Simulation summary

Within r2SCANh, Nb<sub>7</sub>O<sub>28</sub>PSn<sub>8</sub> in Cm, no. 8 is found to have a formation energy from the elements of -2.22 eV atom⁻¹.

Bi<sub>3</sub>Ca<sub>3</sub>Pt<sub>2</sub> in Cmcm, no. 63 was studied in r2SCAN+rVV10, where its formation energy from the elements equals -0.85 eV atom⁻¹.

Within r2SCAN, Ge<sub>24</sub>SbSc<sub>4</sub>V<sub>23</sub> in C2, no. 5 is found to have a formation energy from the elements of -0.41 eV atom⁻¹.

Within r2SCAN, alpha-Zn3P2 in P42/nmc (no spin) is found to have a formation energy from the elements of -0.28 eV atom⁻¹. In experiments on Zn3P2 (P42/nmc), the formation enthalpy is -38 kcal/mol (298 K).

Br<sub>2</sub>Ca<sub>2</sub>CuO<sub>2</sub> in I4/mmm, no. 139 was studied in r2SCAN+rVV10, where its formation energy from the elements equals -2.20 eV atom⁻¹.

Within r2SCAN, ZrSnO4 in Cmmm is found to have a formation energy from the elements of -2.76 eV atom⁻¹.

AsBi<sub>3</sub>Ga<sub>4</sub> in P-43m, no. 215 was studied in r2SCAN+rVV10, where its formation energy from the elements equals -0.06 eV atom⁻¹.

Within r2SCAN, Ga<sub>15</sub>Ir<sub>24</sub>La<sub>8</sub>Zn in Cmm2, no. 35 is found to have a formation energy from the elements of -0.74 eV atom⁻¹.

Within r2SCAN, Cr<sub>3</sub>InMg<sub>2</sub>S<sub>8</sub> in R-3m, no. 166 is found to have a formation energy from the elements of -1.19 eV atom⁻¹.

Within r2SCAN, Ca<sub>2</sub>P<sub>3</sub>Pa in C2/m, no. 12 is found to have a formation energy from the elements of -1.48 eV atom⁻¹.

Within HSE06, BaPt2S3 in P41212 is found to have a formation energy from the elements of -1.19 eV atom⁻¹.

NaNb3O8 in P21/m (no spin) was studied in r2SCAN, where its formation energy from the elements equals -2.74 eV atom⁻¹.